{"formula": "Hf3Zr2CN4", "sg": "I4mm", "case": "(110) surface, 9.1 Å film", "xc": "DFT (PBEsol)", "calculated band gap [eV]": 0.0}
{"formula": "Pb2O3(001) surface", "sg": "P21/c, #14", "case": "slab thickness = 7.2 Å", "xc": "DFT-LDA", "ionization energy [eV]": 5.9}